First-principles data

ceria (CeO2) (Fm-3m), Mn on Ce's site by r2SCAN -> m_loc(Mn), q = -1, PAW-sphere projection 3.62 Bohr magnetons